Calculated properties

Formula, Space group, System, Theory, "Formation energy of a neutral vacancy of the least electronegative element, including the random phase approximation correction [eV]"
Pd2Be, "I4/mmm, #139", neutral Be vacancy (V_Be), r2SCAN with the RPA's correction, 2.16